Computed values

crystal; system; functional; Wiberg bond index (WBI) for the In-N bond to the departing group; central In atomic charge (IAO) [e]; partial charge on the leaving nitrogen from intrinsic atomic orbital analysis [e]; Wiberg bond index of the forming In–F bond
first transition structure for scission of the In-N bond of InF2(H2O)-NHIn(OH)2(H2O), a molecular model of InN, by the F⁻ ion in water; "3 further explicit waters, etchant at 1 mol/L, a path on which the metal first binds the new group; at this point: In-F forms"; ωB97M-V/SMD//B3LYP-D4; 0.44; 1.59; -1.00; 0.10